formula, symmetry, case, method, softest optical mode frequency at q = 0 (negative if unstable) [cm⁻¹]
cubic Ti1 V2 W1, Fm-3m, at p = 3 GPa, PBEsol, 188.3